* reaction Mo((CH3)3CN)2(N(CH3)2)2* → Mo((CH3)3CN)(N(CH3)2)2* + (CH3)3CN* on Mo(110): r2SCAN+rVV10//rev-vdW-DF2 (remark: the same calculation in rev-vdW-DF2 missed its lab check) activation barrier from the adsorbed reactant 0.46 eV, energy of the transition state relative to the gas-phase reactant -4.81 eV
* C–O bond cleavage in chemisorbed CO, leaving C and O adatoms on Ru(0001): optB88-vdW//rev-vdW-DF2 (remark: the same calculation in rev-vdW-DF2 missed its lab check) activation barrier from the adsorbed reactant 2.13 eV, energy of the transition state relative to the gas-phase reactant 0.14 eV
* loss of one H atom from adsorbed BH2 to the Rh(211) surface, leaving BH* and H*: rev-vdW-DF2 (remark: this method missed its lab check) activation barrier from the adsorbed reactant 0.03 eV
* loss of one H atom from adsorbed NH3 to the Ir(111) surface, leaving NH2* and H*: rev-vdW-DF2 (remark: this method missed its lab check) activation barrier from the adsorbed reactant 1.32 eV, energy of the transition state relative to the gas-phase reactant 0.01 eV